Measurements on GeSb2Te4 (amorphous) find a refractive index of 4.1 (film, at 650 nm). Measurements on GeSb2Te4 (rock salt, Fm-3m) find a refractive index of 3.6 (film, at 650 nm). At the r2SCAN+rVV10 shifted to the HSE06 gap level, hexagonal GST124 (R3̄m, no. 166) shows an ordinary index n_o at 589 nm (E ⊥ c) of 4.46 and a refractive index n_c at 589 nm of 5.74. At the r2SCAN shifted to the HSE06 gap level, AgLi₃H₄ (Pmn2₁, no. 31) shows an index of refraction for a-polarized light (589 nm) of 2.09, a refractive index for 589 nm light polarised parallel to the b-axis of 2.10 and a refractive index n_c at 589 nm of 2.16. When Hg2OCl (C2/c) is measured, the refractive index is 2.64 (terlinguaite, at 589 nm, biaxial crystal). At the r2SCAN+rVV10 shifted to the HSE06 gap level, Hg₂OCl (C2/c, no. 15) shows a refractive index for 589 nm light polarised parallel to the b-axis of 2.18, a principal refractive index at 589 nm (11° from a) of 2.27 and a RI at 589 nm (27° from the c axis) of 2.71. At the r2SCAN shifted to the HSE06 gap level, lithium orthotitanate (Cmcm, no. 63) shows an index of refraction for a-polarized light (589 nm) of 1.83, a refractive index for 589 nm light polarised parallel to the b-axis of 1.76 and a refractive index n_c at 589 nm of 1.80.